Formula  Space group  Theory  K_0 [GPa]
MnSnGeO6  No. 149  r²SCAN+U  229
Rb2SnTe4  No. 62  r²SCAN+rVV10  17